Calculations on monoclinic InGaScAlO6 (space group Cm) with TPSS (remark: doubtful: it includes the strain energy of another functional's geometry) yield an energy of mixing from InGaAl2O6 and InGaSc2O6 in the Cm structure of 43.84 meV/atom.